At the LDA level, Nb1 O8 Ru2 Ta1 (Immm, No. 71) (remark: doubtful: it includes the strain energy of another functional's geometry) shows an energy of mixing from RuNbO4 and RuTaO4 in the Cmmm structure of -0.346 meV/atom.